Compound & Space group & Functional & Result \\
\hline
CaCo4O8 & C2/m & r2SCAN+U & mean Bader charge on calcium atoms 1.63 e; mean Bader charge on cobalt atoms 1.57 e; mean Bader charge on oxygen atoms -0.99 e \\
Ba$_{12}$MgZn$_{5}$ & Immm, orthorhombic & r²SCAN & number of interstitial electrons per formula unit 0.73 \\
ordered CuI$_{0.25}$Br$_{0.5}$Cl$_{0.25}$ & I-42m, tetragonal & r²SCAN & conduction-band density-of-states effective mass 0.21 m₀; N$_{C}$ (300 K) 2.5e+18 cm^-3; energy separation to the next conduction band 2.12 eV; valence-band hole effective mass 1.4 m₀; m$_{h}$* (DOS) 3.4 m₀; valence-band effective DOS at 300 K 1.6e+20 cm^-3 \\
La$_{3}$NiInS$_{7}$ & P6$_{3}$, hexagonal & r²SCAN & electric field gradient (EFG) V$_{zz}$ at lanthanum nuclei -10.8 ×10²¹ V/m²; (V$_{xx}$ − V$_{yy}$)/V$_{zz}$ at the La site 0.74; La quadrupolar coupling constant C$_{Q}$ (absolute value) 53.8 MHz; highest La NQR frequency 10.9 MHz; electric field gradient (EFG) V$_{zz}$ at nickel nuclei 1.11 ×10²¹ V/m²; (V$_{xx}$ − V$_{yy}$)/V$_{zz}$ at the Ni site 0.00 \\